Computed values

Q: What does DFT (r2SCAN) give for TmAgSe2 [P212121]?
A: The minimum Ag–Se interatomic distance is 2.70 Å and the minimum Tm–Se interatomic distance is 2.81 Å.

Q: What does r2SCAN+rVV10 give for Tl₂Cu₂TiTe₄ [No. 21]?
A: The minimum Cu–Te interatomic distance is 2.59 Å, the minimum Ti–Te interatomic distance is 2.61 Å and the minimum Tl–Te interatomic distance is 3.54 Å.

Q: What does r2SCAN+rVV10 give for SnON [C2/m]?
A: The minimum N–N interatomic distance is 1.10 Å and the minimum Sn–O interatomic distance is 2.13 Å.

Q: What does r2SCAN+rVV10 give for ordered NaSn₀.₅Ge₀.₅Cl₃ [No. 146]?
A: The minimum Ge–Cl interatomic distance is 2.40 Å, the minimum Sn–Cl interatomic distance is 2.59 Å and the minimum Na–Cl interatomic distance is 2.70 Å.

Task: estimate the r2SCAN+rVV10 result for Rb₂NaAgCl₅ [No. 36].
Answer: minimum Ag–Cl interatomic distance 2.47 Å, minimum Na–Cl interatomic distance 2.71 Å and minimum Rb–Cl interatomic distance 3.10 Å

Q: What does r2SCAN+U+rVV10 give for Rb2AgCrCl6 [P-3m1]?
A: The minimum Cr–Cl interatomic distance is 2.38 Å, the minimum Ag–Cl interatomic distance is 2.69 Å and the minimum Rb–Cl interatomic distance is 3.45 Å.

Q: What does r2SCAN+rVV10 give for Zr₅Bi₄ [No. 87]?
A: The minimum Zr–Bi interatomic distance is 3.01 Å and the minimum Zr–Zr interatomic distance is 3.21 Å.

Task: estimate the r2SCAN+U result for In3CrF6 [P4/mnc].
Answer: minimum Cr–F interatomic distance 1.92 Å and minimum In–F interatomic distance 2.62 Å